When a surface Mo atom (bonded to O, H and 10 Mo; 1.2 Å below the adsorbate-free surface's top heavy atom) beside the adsorbed product of the step MeOH → OMe* + H* (MeOH dissociates at a bond to H) on (110) surface of molybdenum with a 2×1 superstructure of oxygen in threefold hollows at half-monolayer coverage (θ = 0.89 nm⁻²) is calculated with r2SCAN+rVV10 (remark: the product may have lower forms), the d_Mo-O is 2.03 Å, the d_Mo-H is 2.05 Å, the shortest Mo-Mo bond distance is 2.61 Å and the d$_{max}$(Mo–Mo) is 3.18 Å.